Task: estimate the r²SCAN+rVV10 result for BiCdO2I (Cmc21).
Answer: lowest zone-centre optical mode frequency 60 1/cm, highest zone-centre vibrational frequency including the LO shift 579 1/cm and smallest principal static dielectric constant 9.81

Task: estimate the r²SCAN+rVV10 result for Tl2I3Br (P2_1/m).
Answer: lowest zone-centre optical mode frequency 18 1/cm and highest zone-centre vibrational frequency including the LO shift 177 1/cm

Q: What does r²SCAN+rVV10 give for K4BeSb2 (R-3m)?
A: The lowest zone-centre optical mode frequency is 28 1/cm and the highest zone-centre vibrational frequency including the LO shift is 736 1/cm.

Q: What does r²SCAN+rVV10 give for Li2Si5O11 (Aem2)?
A: The lowest zone-centre optical mode frequency is 56 1/cm and the highest zone-centre vibrational frequency including the LO shift is 1284 1/cm.

Task: estimate the r²SCAN+rVV10 result for SiAsCl (Pmn21).
Answer: lowest zone-centre optical mode frequency 83 1/cm and highest zone-centre vibrational frequency including the LO shift 540 1/cm

Task: estimate the r2SCAN result for MgGa2 (P-62m).
Answer: lowest zone-centre optical mode frequency 73 1/cm and frequency of the highest optical mode at q = 0 neglecting LO–TO splitting 218 1/cm

Task: estimate the r²SCAN+rVV10 result for Ge2Sb2Se3S2 (P-3m1).
Answer: lowest zone-centre optical mode frequency -61 1/cm and highest zone-centre vibrational frequency including the LO shift 271 1/cm

Q: What does r²SCAN+D4 give for PtHf2N2I4 (C2/m)?
A: The lowest zone-centre optical mode frequency is 15 1/cm and the highest zone-centre vibrational frequency including the LO shift is 658 1/cm.

Task: estimate the r²SCAN+rVV10 result for CaMgGeO4 (Pnma).
Answer: lowest zone-centre optical mode frequency 76 1/cm and highest zone-centre vibrational frequency including the LO shift 839 1/cm

Task: estimate the r²SCAN+rVV10 result for K2MgSe2 (Ibam).
Answer: lowest zone-centre optical mode frequency 64 1/cm and highest zone-centre vibrational frequency including the LO shift 349 1/cm

Task: estimate the r²SCAN+rVV10 result for rutile MgF2 (P42/mnm).
Answer: lowest zone-centre optical mode frequency 78 1/cm and highest zone-centre vibrational frequency including the LO shift 632 1/cm

Q: What does r²SCAN+rVV10 give for Ga2Se2S (Imm2)?
A: The lowest zone-centre optical mode frequency is 83 1/cm, the highest zone-centre vibrational frequency including the LO shift is 424 1/cm and the average frequency of the IR-active modes is 145 1/cm.

Q: What does r²SCAN+rVV10 give for LiZn4P3 (R3m)?
A: The lowest zone-centre optical mode frequency is 51 1/cm, the highest zone-centre vibrational frequency including the LO shift is 374 1/cm and the average frequency of the IR-active modes is 92 1/cm.

Task: estimate the r²SCAN+rVV10 result for CsLaZnTe3 (Cmcm).
Answer: lowest zone-centre optical mode frequency 22 1/cm and highest zone-centre vibrational frequency including the LO shift 194 1/cm

Q: What does r²SCAN+rVV10 give for LiNbF6 (R-3)?
A: The lowest zone-centre optical mode frequency is 109 1/cm and the highest zone-centre vibrational frequency including the LO shift is 723 1/cm.

Q: What does r²SCAN+rVV10 give for HgVO3 (P2_1/c)?
A: The lowest zone-centre optical mode frequency is 28 1/cm, the highest zone-centre vibrational frequency including the LO shift is 1018 1/cm and the smallest principal static dielectric constant is 11.57.